1. HfNi₄Sn in F4̄3m: PET-OMat-S (machine-learned potential) polycrystalline longitudinal sound velocity 4.743 km s⁻¹, polycrystalline transverse sound velocity 2.345 km s⁻¹, θ_D from the mean sound velocity 327.9 K